DFT results

Ge2 Ti3 (space group P4/mbm) by r2SCAN meta-GGA -> B0 139 GPa